When monoclinic PtPd$_2$Ag$_6$ [C2/m, monoclinic] is calculated with EAM (force field), the G$_{Hill}$ is 40.74 GPa, the Young's modulus (Voigt–Reuss–Hill average) is 111.3 GPa, the Poisson's ratio (Hill) is 0.366, the polycrystalline longitudinal elastic wave velocity v$_l$ is 3.967 km s⁻¹, the polycrystalline shear wave velocity is 1.824 km s⁻¹ and the Debye characteristic temperature from elastic data is 243.3 K.
When the (110) surface plane of monoclinic Ca$_2$Ti$_2$SnO$_8$ [C2/m, monoclinic] (10.5 Å thick) is calculated with HSE12s, the ionisation energy is 7.49 eV.
We ran r2SCAN+SOC on a (100) film of La2ScGe2 (about 8 Å thick (on the ordered crystal's own axes), with Ce for the outermost La) and found that its magnetic moment is 0.40 μ_B/atom.
When Hf3C2Sb [P63/mmc] is calculated with BLYP, the DOS within ~0.4 eV of E$_F$ is 0.350 states/eV per atom.
We ran HSE on Zn substituting for Ta in D022 TaAl3 [I4/mmm] (1 in 9) and found that its DOS within ~0.4 eV of E$_F$ is 0.169 states/eV per atom.
When cubic Co$_4$InO$_8$ [F$\bar{4}$3m, cubic] is calculated with r2SCAN+rVV10, the DOS within ~0.4 eV of E$_F$ is 0.742 states/eV per atom, the degree of spin polarisation around E$_F$ is -44.06 % and the max. atomic spin moment m$_s$ is 0.181 μ_B.
We ran BLYP on hexagonal MgMn$_5$Se$_6$ [P$\bar{6}$2m, hexagonal] (remark: doubtful: the gap is so narrow that the bands may be crossed or inverted) and found that its calculated band gap is 0.12 eV.
We ran r²SCAN on the (100) surface plane of tetragonal CaAg$_2$Ga$_2$ [P4/nmm, tetragonal] (6.4 Å thick) (remark: doubtful: it includes the strain energy of another functional's geometry) and found that its surface energy σ is 0.91 J m-2.
When a neutral vacancy on the titanium sublattice (next to 6 Ti and 8 W) in orthorhombic TiW [Pmmn, orthorhombic] (32-atom cell, Ti-rich growth conditions) is calculated with r²SCAN, the formation energy is 2.33 eV.
We ran r²SCAN on Zr substituting for Nb in NbMo4 [I4/m] (1 in 5) and found that its DOS within ~0.4 eV of E$_F$ is 0.520 states/eV per atom.
When the (010) surface of RbK2SnSb3 [Cm] (6.5 Å film) is calculated with DFT-LDA (remark: doubtful: it includes the strain energy of another functional's geometry), the surface energy σ is 0.41 J m-2.
When MgCu2In [P63/mmc] is calculated with mBEEF, the DOS within ~0.2 eV of E$_F$ is 0.282 states/eV per atom.
We ran HSE on an indium dopant on a lead site (site 1 of 2) in monoclinic Pb$_3$Cd$_2$S$_5$ [C2/m, monoclinic] (1 of 9 replaced) and found that its calculated largest gap near E$_F$ is 1.071 eV and its calculated gap between the highest occupied and lowest unoccupied levels is 0.000 eV.
When a rhenium dopant on a silicon site in stishovite (SiO$_2$) (1 of 16 replaced) is calculated with r²SCAN, the total spin magnetic moment of the cell is 1 μ_B.
When a selenium dopant on a tellurium site in rhombohedral LaYBiTe [R3m, rhombohedral] (1 of 7 replaced) is calculated with HSE, the DOS within ~0.4 eV of E$_F$ is 0.375 states/eV per atom.
When the (010) surface plane of monoclinic ordered In$_{0.5}$Al$_{0.5}$Se [Cc, monoclinic] (13.0 Å thick) is calculated with DFT-LDA (remark: doubtful: it includes the strain energy of another functional's geometry), the surface energy σ is 0.39 J m-2.
We ran r2SCAN+rVV10 on an indium dopant on a nickel site in L10 NiFe (1 of 16 replaced) (remark: doubtful) and found that its total spin magnetic moment of the cell is 55.04 μ_B.
When the (101) surface plane of tetragonal Rh$_5$Ni$_4$ [I4/mmm, tetragonal] (6.6 Å thick) is calculated with GGA-PBEsol, the magnetic moment is 0.35 μ_B/atom.
When tetragonal LaRuFeP$_2$ [I$\bar{4}$m2, tetragonal] is calculated with HSE, the DOS within ~0.4 eV of E$_F$ is 0.384 states/eV per atom.
We ran r²SCAN on a (010) film of ZrTaC2 (about 9 Å thick, with Mo for the outermost Ta) and found that its calculated band gap is 0.00 eV.
When a zinc dopant on a silicon site in ringwoodite (Mg$_2$SiO$_4$) (1 of 8 replaced) is calculated with mBEEF, the total spin magnetic moment of the cell is 2 μ_B and the max. atomic spin moment m$_s$ is 0.279 μ_B.
We ran SCAN+rVV10 on the (101) surface plane of tetragonal Sc$_2$HfRu$_3$ [P4/mmm, tetragonal] (12.1 Å thick) and found that its DOS within ~0.2 eV of E$_F$ is 0.598 states/eV per atom.
When ScIn3Ga4N8 [Pm] is calculated with MS-B86bl, the calculated largest gap near E$_F$ is 0.789 eV and the calculated gap between the highest occupied and lowest unoccupied levels is 0.789 eV.
We ran r²SCAN on cubic ordered SrSi$_{0.5}$Ge$_{0.5}$S$_3$ [Fm$\bar{3}$m, cubic] and found that its volume is 21.1 Å³/atom.
We ran r²SCAN on the (110) surface plane of tetragonal NbCu$_2$Zn$_3$ [P4/mmm, tetragonal] (4.0 Å thick) and found that its work function Φ is 4.36 eV.
We ran HSE on a neutral C vacancy (next to 3 Si and 1 Ti) in TiSi2NbC4 [P3m1] (32-atom cell) and found that its DOS within ~0.4 eV of E$_F$ is 0.254 states/eV per atom.
We ran MS-B86bl on monoclinic Sc$_2$TaBC [C2, monoclinic] (remark: doubtful: it includes the strain energy of another functional's geometry) and found that its E$_{form}$ is -0.41 eV per atom.
When the (100) surface plane of tetragonal CaRh$_2$GaGe [P4/nmm, tetragonal] (4.1 Å thick) is calculated with r²SCAN, the avg. NN distance r$_{NN}$ is 2.506 Å, the film thickness (nucleus to nucleus) is 2.624 Å and the shortest interatomic distance is 2.394 Å.
When the (100) surface plane of tetragonal NbGeAs [P4/nmm, tetragonal] (10.7 Å thick) is calculated with GGA-PBEsol, the DOS within ~0.2 eV of E$_F$ is 0.556 states/eV per atom.
When a neutral vacancy on the zinc sublattice in tetragonal Y$_5$Zn$_2$Bi [I4/mcm, tetragonal] (32-site supercell) is calculated with r²SCAN, the average outward displacement of the defect's nearest neighbors is -0.018 Å and the largest displacement of a host atom is 0.208 Å.
We ran r2SCAN+SOC on the (100) surface of Ta3Pd [Cmmm] (3.4 Å film) and found that its DOS within ~0.2 eV of E$_F$ is 1.191 states/eV per atom.
We ran GGA-PBEsol on orthorhombic ordered Cs$_2$CaCl$_2$I$_{1.5}$Br$_{0.5}$ [Amm2, orthorhombic] and found that its CBM effective mass is 0.34 mₑ.